{"compound": "Bi2Cu3O8", "space_group": "P21/c", "method": "r2SCAN+U", "V/N [A^3/atom]": 13}
{"compound": "Mn₂ScZrS₆", "space_group": "No. 146", "method": "DFT-r2SCAN", "net spin moment [Bohr magnetons per atom]": 0.9}